Calculated properties

hafnium carbide (HfC) (space group Fm-3m, No. 225), in tension along [111], other stresses relaxed | DFT (r2SCAN) | strain energy at 1% tensile strain: 1.7 meV per atom | strain energy at 2.5% tensile strain: 10.9 meV per atom | strain energy at 5% tensile strain: 43.3 meV per atom | strain energy at 7.5% tensile strain: 96.0 meV per atom | strain energy at 10% tensile strain: 167.8 meV per atom | strain energy at 12.5% tensile strain: 257.0 meV per atom
InAs (space group F-43m), in shear on (110) along [001], other stresses relaxed | DFT (r2SCAN) | energy increase ΔE relative to the unsheared crystal at 21% shear strain: 153.2 meV per atom | energy increase ΔE relative to the unsheared crystal at 24.5% shear strain: 210.9 meV per atom | energy increase ΔE relative to the unsheared crystal at 26.2% shear strain: 247.0 meV per atom | energy increase ΔE relative to the unsheared crystal at 27.1% shear strain: 267.4 meV per atom | energy increase ΔE relative to the unsheared crystal at 28% shear strain: 294.3 meV per atom
titanium boride (TiB2) (space group P6/mmm, No. 191), AlB2-type structure, in shear on (0001) along [1-100], other stresses relaxed | DFT (r2SCAN) | energy increase ΔE relative to the unsheared crystal at 1.4% shear strain: 1.4 meV per atom | energy increase ΔE relative to the unsheared crystal at 3.5% shear strain: 8.6 meV per atom | energy increase ΔE relative to the unsheared crystal at 7% shear strain: 34.0 meV per atom | energy increase ΔE relative to the unsheared crystal at 10.5% shear strain: 75.0 meV per atom | energy increase ΔE relative to the unsheared crystal at 14% shear strain: 129.6 meV per atom | energy increase ΔE relative to the unsheared crystal at 17.5% shear strain: 195.4 meV per atom
InP (space group F-43m), ordered alloy with Si on 1 of 8 In sites, neutral In7SiP8 cell of symmetry F-43m, in tension along [111], other stresses relaxed | DFT (r2SCAN) | strain energy at 15% tensile strain: 135.6 meV per atom | strain energy at 15.6% tensile strain: 145.7 meV per atom | strain energy at 16.2% tensile strain: 156.2 meV per atom | strain energy at 17.5% tensile strain: 177.2 meV per atom | strain energy at 20% tensile strain: 220.3 meV per atom | strain energy at 22.5% tensile strain: 258.7 meV per atom
titanium silicide (Ti5Si3) (space group P6_3/mcm, No. 193), Mn5Si3-type structure, in tension along [10-10], other stresses relaxed | DFT (r2SCAN) | strain energy at 1% tensile strain: 1.2 meV per atom | strain energy at 2.5% tensile strain: 7.2 meV per atom | strain energy at 5% tensile strain: 27.9 meV per atom | strain energy at 7.5% tensile strain: 60.2 meV per atom | strain energy at 10% tensile strain: 102.2 meV per atom | strain energy at 12.5% tensile strain: 152.2 meV per atom
intermetallic CoAl (space group Pm-3m, No. 221), in shear on (110) along [1-11], other stresses relaxed | DFT (r2SCAN) (remark: run without spin, though a magnetic state lies lower at the highest stress) | energy increase ΔE relative to the unsheared crystal at 1.4% shear strain: 0.8 meV per atom | energy increase ΔE relative to the unsheared crystal at 3.5% shear strain: 5.2 meV per atom | energy increase ΔE relative to the unsheared crystal at 7% shear strain: 19.7 meV per atom | energy increase ΔE relative to the unsheared crystal at 10.5% shear strain: 42.0 meV per atom | energy increase ΔE relative to the unsheared crystal at 14% shear strain: 70.5 meV per atom | energy increase ΔE relative to the unsheared crystal at 17.5% shear strain: 103.7 meV per atom
BP (space group F-43m, No. 216), in tension along [100], other stresses relaxed | DFT (r2SCAN) | strain energy at 15% tensile strain: 258.2 meV per atom | strain energy at 17.5% tensile strain: 345.4 meV per atom | strain energy at 20% tensile strain: 442.6 meV per atom | strain energy at 22.5% tensile strain: 549.0 meV per atom | strain energy at 25% tensile strain: 663.3 meV per atom | strain energy at 27.5% tensile strain: 784.4 meV per atom
zirconium oxide (ZrO2) (space group P4_2/nmc, No. 137), tetragonal structure, in tension along [110], other stresses relaxed | DFT (r2SCAN) | strain energy at 1% tensile strain: 1.5 meV per atom | strain energy at 2.5% tensile strain: 9.2 meV per atom